Simulation summary

formula & symmetry & theory & rms displacement at 298 K (Sm, a) [Å] & rms displacement at 298 K (Sm, b) [Å] & rms displacement at 298 K (Sm, c) [Å] & rms displacement at 298 K (Er, a) [Å] & rms displacement at 298 K (Er, b) [Å] & rms displacement at 298 K (Er, c) [Å] \\
\hline
Er$_{3}$SmS$_{6}$ & P2$_{1}$/m, monoclinic & r2SCAN & 0.082 & 0.077 & 0.085 & 0.088 & 0.081 & 0.083 \\